First-principles data

| formula | symmetry | case | functional | result |
|---|---|---|---|---|
| NiB4O7 | Cmcm | (110) surface, ending in BO over 3 O | r²SCAN+U | perpendicular relaxation of the outermost boron atoms away from the slab's central plane -0.32 Å; perpendicular relaxation of the outermost oxygen atoms away from the slab's central plane -0.05 Å |
| ordered TiGe1.5Si0.5 | C2221 | (110) face, a half layer of Ge termination above a half layer of Ge and 2 Ti | r2SCAN meta-GGA | perpendicular relaxation of the outermost germanium atoms away from the slab's central plane -0.38 Å |
| KNaTeO3·3H2O | P31c | (10-10) face, a half layer of Te2O2 termination above H | r2SCAN meta-GGA | perpendicular relaxation of the outermost tellurium atoms away from the slab's central plane -0.16 Å; perpendicular relaxation of the outermost oxygen atoms away from the slab's central plane 0.24 Å |
| CaMnBi2 | P4/nmm | (100) face, CaMnBi2 termination above CaMnBi2 | r²SCAN+rVV10 | perpendicular relaxation of the outermost calcium atoms away from the slab's central plane -0.21 Å; perpendicular relaxation of the outermost manganese atoms away from the slab's central plane -0.43 Å; perpendicular relaxation of the outermost bismuth atoms away from the slab's central plane 0.19 Å |
| shandite Ni3Sn2S2 | - | (10-11) face, a half layer of NiSn termination above S | r2SCAN meta-GGA | perpendicular relaxation of the outermost tin atoms away from the slab's central plane -0.34 Å; perpendicular relaxation of the outermost nickel atoms away from the slab's central plane -0.54 Å |
| SrNi2Ge | P63/mmc | (10-10) face, a half layer of Ge termination above SrNi2 | r2SCAN meta-GGA | perpendicular relaxation of the outermost germanium atoms away from the slab's central plane -0.26 Å |
| ZnNi2O3(O2) | C2/m | (001) face, NiO termination above O | r2SCAN meta-GGA | perpendicular relaxation of the outermost nickel atoms away from the slab's central plane -0.09 Å; perpendicular relaxation of the outermost oxygen atoms away from the slab's central plane -0.02 Å |
| HoOs2Si2 | I4/mmm | (101) surface, ending in half a plane of Ho over Os | r2SCAN meta-GGA | perpendicular relaxation of the outermost holmium atoms away from the slab's central plane -0.36 Å |
| Y10Ge3Sb3 | P-62m | (10-10) face, GeSb termination above 2 Y | r2SCAN meta-GGA | perpendicular relaxation of the outermost germanium atoms away from the slab's central plane -0.15 Å; perpendicular relaxation of the outermost antimony atoms away from the slab's central plane 0.11 Å |
| Ho3Pt | Pnma | (001) face, Pt termination above Ho | r2SCAN meta-GGA | perpendicular relaxation of the outermost platinum atoms away from the slab's central plane -0.61 Å |
| TmNiGe | Pnma | (001) face, Tm termination above NiGe | r2SCAN meta-GGA | perpendicular relaxation of the outermost thulium atoms away from the slab's central plane -0.24 Å |
| CaMgAg | Pnma | (101) face, CaAg termination above Ca | r2SCAN meta-GGA | perpendicular relaxation of the outermost calcium atoms away from the slab's central plane -0.05 Å; perpendicular relaxation of the outermost silver atoms away from the slab's central plane -0.20 Å |
| Zr5Te6 | P-3m1 | (10-10) surface, ending in Te over 2 Te, 2 Zr and Zr | r²SCAN+rVV10 | perpendicular relaxation of the outermost tellurium atoms away from the slab's central plane 0.06 Å |
| Ba3SrTa2O9 | P-3m1 | (01-11) surface, ending in half a plane of BaO over Ba | r2SCAN meta-GGA | perpendicular relaxation of the outermost oxygen atoms away from the slab's central plane -0.20 Å; perpendicular relaxation of the outermost barium atoms away from the slab's central plane -0.29 Å |
| BaYFe2O5 | P4/mmm | (102) surface, ending in half a plane of O over O and O | r²SCAN+U | perpendicular relaxation of the outermost oxygen atoms away from the slab's central plane -0.20 Å |
| C6H12CaMnO12 | C2/c | (31-1) surface, ending in H (out of CH4O) over H, HO (out of HO2), half a plane of H2O2, O (out of HO2), CH3O (out of CH4O) and O | r²SCAN+U+rVV10 | perpendicular relaxation of the outermost hydrogen atoms away from the slab's central plane 0.02 Å |
| Sc2Cr4Si5 | Ibam | (101) face, Si termination above Sc | r2SCAN meta-GGA | perpendicular relaxation of the outermost silicon atoms away from the slab's central plane -0.12 Å |
| Ti6Al2N | P-3m1 | (10-11) face, 2 Ti termination above TiAl | r2SCAN meta-GGA | perpendicular relaxation of the outermost titanium atoms away from the slab's central plane -0.12 Å |
| zircon-type holmium orthovanadate | - | (101) face, Ho termination above 2 O | r2SCAN meta-GGA | perpendicular relaxation of the outermost holmium atoms away from the slab's central plane -0.36 Å |
| L12 TiCo3 | Pm-3m | (111) face, TiCo3 termination above TiCo3 | r2SCAN meta-GGA | perpendicular relaxation of the outermost titanium atoms away from the slab's central plane 0.03 Å; perpendicular relaxation of the outermost cobalt atoms away from the slab's central plane -0.05 Å |
| MgGa2SiAs4 | I-42m | (102) face, MgGa2SiAs4 termination above MgGa2SiAs4 | r2SCAN meta-GGA | perpendicular relaxation of the outermost magnesium atoms away from the slab's central plane -0.29 Å; perpendicular relaxation of the outermost silicon atoms away from the slab's central plane -0.52 Å; perpendicular relaxation of the outermost gallium atoms away from the slab's central plane -0.50 Å |
| CaPd5P2 | Immm | (001) face, a half layer of CaPd termination above 2 Pd | r2SCAN meta-GGA | perpendicular relaxation of the outermost calcium atoms away from the slab's central plane -0.39 Å; perpendicular relaxation of the outermost palladium atoms away from the slab's central plane -0.09 Å |
| NiAs-type TiSb | P63/mmc | (0001) surface, ending in half a plane of Ti over Sb | r2SCAN meta-GGA | perpendicular relaxation of the outermost titanium atoms away from the slab's central plane -0.28 Å |
| RuSn2 | I4/mcm | (100) face, Sn termination above Ru | r2SCAN meta-GGA | perpendicular relaxation of the outermost tin atoms away from the slab's central plane 0.05 Å |